Crystal & Space group & Method & Remark & Result \\
\hline
Ba$_4$AgAuO$_6$ & Cmcm, No. 63 & r²SCAN & without LO-TO splitting & maximum zone-center phonon frequency (no LO-TO splitting) 584 cm^-1 \\
Ge$_2$Te$_3$ & C2/c, No. 15 & r²SCAN+rVV10 & - & sliding barrier ΔE$_{slide}$ 4.30 meV/Å²; sliding energy barrier (higher value if there are two interlayer gaps) 4.30 meV/Å² \\
La$_2$ZnO$_4$ & Pnma, No. 62 & r²SCAN, without spin-orbit coupling, over all directions & - & electron effective mass 0.63 mₑ \\
Er$_2$MgCu$_2$ (201) surface & P4/mbm, No. 127 & PET-MAD, on structures that it relaxed and DFT didn't & on (201), O next to Er and Mg, H to Cu and Er & dissociative adsorption energy of H$_2$O with fragments on neighboring sites, relaxed and evaluated with a machine-learned potential -2.98 eV \\